* clean Co(0001), ordered monolayer of the phosphonic acid C18H39O3P (R-PO(OH)2 → RPO3* + H2, R = octadecyl), packing density 3.17 molecules/nm², 1 per supercell: rev-vdW-DF2 (remark: not checked against measurements; uncertain by about 0.2 μB) adsorbate-induced shift in the spin moment of the FM slab 0.3 μB per molecule
* clean Ni(111), ordered monolayer of the amine C12H27N (R-NH2 → RNH2*, R = dodecyl), packing density 5.5 molecules/nm², 2 per supercell: BEEF-vdW on rev-vdW-DF2 geometries (remark: not checked against measurements; uncertain by about 0.2 μB) adsorbate-induced shift in the spin moment of the FM slab -0.2 μB per molecule